Calculated properties

KTiTe2 (R3m) by HSE06 => minimum optical phonon frequency ω_min at the Γ point (imaginary modes negative) 60.69 cm⁻¹
Sn2ZnS3 (I4/mmm) by r2SCAN+rVV10 => minimum optical phonon frequency ω_min at the Γ point (imaginary modes negative) -140.4 cm⁻¹
Cd2Hg4S3Se3 (P3m1) by r2SCAN => minimum optical phonon frequency ω_min at the Γ point (imaginary modes negative) 16.12 cm⁻¹
La2Zn5In3 (P-4m2) by PBEsol => minimum optical phonon frequency ω_min at the Γ point (imaginary modes negative) 30.03 cm⁻¹
SrTeSe2 (P4mm) by PET-OMat-S (machine-learned potential) => minimum optical phonon frequency ω_min at the Γ point (imaginary modes negative) 43.35 cm⁻¹
LiCoC2O6 (R-3) by HSE06 => minimum optical phonon frequency ω_min at the Γ point (imaginary modes negative) 246.3 cm⁻¹
PbMgYTaO6 (F-43m) by SevenNet-l3i5 (machine-learned potential) => minimum optical phonon frequency ω_min at the Γ point (imaginary modes negative) -274.9 cm⁻¹
CaIn3 (Pm-3m) by LDA => minimum optical phonon frequency ω_min at the Γ point (imaginary modes negative) 77.96 cm⁻¹
Fe3CoPt2 (C2/m) by r2SCAN => minimum optical phonon frequency ω_min at the Γ point (imaginary modes negative) 55.83 cm⁻¹
C3H6N2S (P21/c) by HSE06+D3(BJ) (remark: doubtful: the cells may differ in a second way, such as a distortion that only some of them made, so their differences needn't come from the stated change) => minimum optical phonon frequency ω_min at the Γ point (imaginary modes negative) -51.90 cm⁻¹
NpIr2Si2 (P4/nmm), +0.75% uniaxial strain along [001] by PET-OMat-S (machine-learned potential) (remark: not the ground state) => minimum optical phonon frequency ω_min at the Γ point (imaginary modes negative) 59.04 cm⁻¹
Cu2NiSn (P4/nmm) by r2SCAN => minimum optical phonon frequency ω_min at the Γ point (imaginary modes negative) 96.16 cm⁻¹
FeInSi2 (Cmcm) by SevenNet-0 (machine-learned potential) (remark: doubtful: it relaxed to a cell whose proportions differ from the given one's by over 8%) => minimum optical phonon frequency ω_min at the Γ point (imaginary modes negative) 42.35 cm⁻¹
Mg3AlN3 (P63/mmc) by PET-OMat-S (machine-learned potential) => minimum optical phonon frequency ω_min at the Γ point (imaginary modes negative) -147.8 cm⁻¹
FeSn4 (P4/mcc) by MACE-MPA-0 (machine-learned potential) => minimum optical phonon frequency ω_min at the Γ point (imaginary modes negative) 15.27 cm⁻¹
Sr3TiSnO7 (I4mm) by rigid-ion Morse (force field) => minimum optical phonon frequency ω_min at the Γ point (imaginary modes negative) 78.73 cm⁻¹
ZrGeSi4N8 (I-4) by BEEF-vdW => minimum optical phonon frequency ω_min at the Γ point (imaginary modes negative) 74.49 cm⁻¹
La2Ir3CuAl4 (P-4m2) by PBEsol => minimum optical phonon frequency ω_min at the Γ point (imaginary modes negative) 48.47 cm⁻¹
FeZnGe2O6 (R3) by PET-OMat-S (machine-learned potential) => minimum optical phonon frequency ω_min at the Γ point (imaginary modes negative) 112.3 cm⁻¹
CaBiSbB2O7 (R3) by MACE-MPA-0 (machine-learned potential) => minimum optical phonon frequency ω_min at the Γ point (imaginary modes negative) 55.42 cm⁻¹
Eu2Au4GaGe3 (P-4m2) by MACE-MPA-0 (machine-learned potential) => minimum optical phonon frequency ω_min at the Γ point (imaginary modes negative) 28.68 cm⁻¹
NiAuIn (Imma) by SevenNet-0 (machine-learned potential) (remark: doubtful: it relaxed to a cell whose proportions differ from the given one's by over 8%) => minimum optical phonon frequency ω_min at the Γ point (imaginary modes negative) 12.61 cm⁻¹
MnAl2Pb (P63/mmc) by MACE-MPA-0 (machine-learned potential) => minimum optical phonon frequency ω_min at the Γ point (imaginary modes negative) 53.09 cm⁻¹
Al2Ga3P4As (R3m) by PET-OMAD-S (machine-learned potential) => minimum optical phonon frequency ω_min at the Γ point (imaginary modes negative) 52.28 cm⁻¹
Sr2ZnPBi (P21/m) by MACE-MPA-0 (machine-learned potential) => minimum optical phonon frequency ω_min at the Γ point (imaginary modes negative) 37.58 cm⁻¹
Hg3ZnTe4 (Amm2) by PBEsol => minimum optical phonon frequency ω_min at the Γ point (imaginary modes negative) 15.95 cm⁻¹
C10H8Br2Fe (P21) by PET-OMat-S+D3(BJ) (machine-learned potential) => minimum optical phonon frequency ω_min at the Γ point (imaginary modes negative) -76.38 cm⁻¹
ZrSn2S2Se4 (Cm) by PET-OMat-S+D3(BJ) (machine-learned potential) => minimum optical phonon frequency ω_min at the Γ point (imaginary modes negative) 36.25 cm⁻¹
CaLa2SiO6 (R-3) by MACE-MPA-0 (machine-learned potential) => minimum optical phonon frequency ω_min at the Γ point (imaginary modes negative) 89.79 cm⁻¹
Ga3Al3N5Sb (Pmm2) by SevenNet-0 (machine-learned potential) => minimum optical phonon frequency ω_min at the Γ point (imaginary modes negative) 36.44 cm⁻¹
NbCo3Ge2 (P4/mmm) by SevenNet-0 (machine-learned potential) => minimum optical phonon frequency ω_min at the Γ point (imaginary modes negative) 53.63 cm⁻¹
Ta4MoFe3 (I4/mmm) by MACE-MPA-0 (machine-learned potential) => minimum optical phonon frequency ω_min at the Γ point (imaginary modes negative) 59.22 cm⁻¹